First-principles data

* Sn4S5Te3 (space group No. 8): PBE+D3(BJ) D(E) averaged from about 0.4 eV below to about 0.4 eV above E_F 0.206 states/eV per atom
* HfTi2W3N6 (space group No. 156), +1% biaxial strain in the (0001) plane: PBEsol D(E) averaged from about 0.4 eV below to about 0.4 eV above E_F 0.384 states/eV per atom, strain-induced change in total energy 3.800 meV atom⁻¹, avg. in-plane stress (+ = tension) 6.173 GPa